{"formula": "m-ZrO2", "case": "Y on the Zr site, charge 0, spin 1/2, about C1 symmetry, nucleus: Zr with 7 O at 2.06 to 2.19 Å, 2.19 Å from the atom with the most spin", "xc": "DD-PBE0 on HSE06 geometries", "remark": "a lower, rearranged state exists", "quadrupolar coupling constant of ⁹¹Zr [MHz]": -27.3, "Voronoi spin population of the atom [electrons]": -0.014}
{"formula": "wurtzite AlN", "sg": "#186", "case": "complex of Y on the Al site and Zr on the Al site, charge -1, spin 1, about Cs symmetry, nucleus: Zr with 5 N at 2.10 to 2.79 Å, part of the defect and with the most spin", "xc": "DD-PBE0 on HSE06 geometries", "remark": "not checked against measurements; sensitive to the k-mesh", "quadrupolar coupling constant of ⁹¹Zr [MHz]": -30.8}
{"formula": "HfZrO4", "sg": "Pc", "case": "Al on Zr's site next to Ga on Hf's site, polar orthorhombic phase, Hf and Zr in alternate (001) planes, charge -1, spin 1/2, about C1 symmetry, nucleus: Zr with 7 O at 2.01 to 2.42 Å, 2.42 Å from the atom with the most spin", "xc": "r2SCAN on HSE06 geometries", "remark": "this charge is never the stable one", "quadrupolar coupling constant of ⁹¹Zr [MHz]": -35.2, "Voronoi spin population of the atom [electrons]": -0.010}
{"formula": "zircon (ZrSiO4)", "case": "complex of N on the O site and Y on the Zr site, charge 0, spin 1, about Cs symmetry, nucleus: Zr with 7 O at 2.06 to 2.30 Å and 1 N at 2.26 Å, 2.26 Å from the atom with the most spin", "xc": "DD-PBE0 on HSE06 geometries", "quadrupolar coupling constant of ⁹¹Zr [MHz]": -16.0, "Voronoi spin population of the atom [electrons]": -0.018}
{"formula": "alpha-Al2O3", "sg": "R-3c", "case": "Cl on O's site next to Zr on Al's site, charge 0, spin 1, about C1 symmetry, nucleus: Zr with 5 O at 2.11 to 2.31 Å and 1 Cl at 2.35 Å, part of the defect and with the most spin", "xc": "HSE06", "remark": "not checked against measurements; the ground state is unsure", "quadrupolar coupling constant of ⁹¹Zr [MHz]": 53.2, "asymmetry of the EFG tensor": 0.84}